Computed values

When Ca2MnO3Br [P4/nmm] is calculated with LDA (remark: not the ground state), the calculated band gap is 0.00 eV. When Mo4AlSn [I422] is calculated with LDA, the mean atomic volume is 16.2 Å3/atom. We ran r2SCAN on Ba2Cr4As4N [Pmmm] (spins alternating (100) planes) and found that its magnetization M is 0.08 μB/atom. When C₂H₂N₄O₁₂ [P2₁/c, #14] (biaxially strained by +2.4% in the (010) plane, cell otherwise fixed) is calculated with HSE06+D3(BJ), the calculated lowest direct bandgap is 6.004 eV. When Nb₃Al₂ [P4/mbm, #127] (under 20 GPa) is calculated with r2SCAN, the density of electronic states g(E) within roughly 0.2 eV on either side of the Fermi level is 0.342 states/eV per atom. When Zr₂GeC MAX phase is calculated with PET-OMat-S (machine-learned potential), the bulk modulus B_0 is 136 GPa. When Li₅MnPt₆ [Immm, #71] is calculated with r2SCAN+rVV10 (remark: not the ground state; doubtful: it includes the strain energy of another functional's geometry), the heat of formation is -0.54 eV atom⁻¹. When Mg₄Te₂I₃Br [Cm, #8] is calculated with PET-OMat-S+D3(BJ) (machine-learned potential), the Voigt–Reuss–Hill shear modulus is 14.77 GPa, the Young's modulus (Voigt–Reuss–Hill average) is 36.66 GPa and the VRH Poisson's ratio is 0.241. We ran HSE06 on BaSrLiRuO₆ [F4̄3m, #216] and found that its calculated band gap is 0.00 eV. We ran PBEsol on SrK₆F₈ [R3̄, #148] and found that its calculated lowest direct bandgap is 5.482 eV. We ran r2SCAN+D3(BJ) on C₁₁H₁₃ClN₂O [P1̄, #2] (uniaxially strained by +1.5% along [100], zero transverse strain) and found that its calculated lowest direct bandgap is 3.340 eV. When RhBiS [P213] (at 3 GPa) is calculated with r2SCAN, the mean atomic volume is 19.2 Å3/atom.